Calculated properties

At the WC level, CdAtCl (C2) (remark: doubtful: it includes the strain energy of another functional's geometry) shows an energy of mixing from CdAt2 and CdCl2 in the I-42d structure of 4.28 meV/atom.